With DFT (r2SCAN), we obtain for cleavage on the (211) plane of TiC (Fm-3m) (a cut that shares one atomic plane's atoms between the two sides, with C outermost on one side and Ti on the other) (remark: this cut was chosen for its relaxed work, and a flat one may break fewer bonds) a dangling-bond density of the as-cut surface of 34.9 per nm². With DFT (r2SCAN), we obtain for cleavage along the (100) plane of indium phosphide (InP) (#216) (cut between atomic planes 1.48 Å apart, with P outermost on one side and In on the other) a dangling-bond density of the as-cut surface of 11.5 per nm² and a constrained (uniaxial-strain) modulus M normal to the plane of 98 GPa. Calculations on cleavage on the (10-11) plane of Zr (P63/mmc) (cut between atomic planes 2.06 Å apart) with DFT (r2SCAN) yield a dangling-bond density of the as-cut surface of 36.7 per nm² and a constrained (uniaxial-strain) modulus M normal to the plane of 146 GPa. With DFT (r2SCAN), we obtain for cleavage along the (010) plane of dimolybdenum carbide (Mo2C) (#60) (ζ-Fe2N-type structure, axes a < c < b, cut between atomic planes 1.54 Å apart, with Mo and C outermost on both sides) a dangling-bond density of the as-cut surface of 16.3 per nm² and a constrained (uniaxial-strain) modulus M normal to the plane of 504 GPa.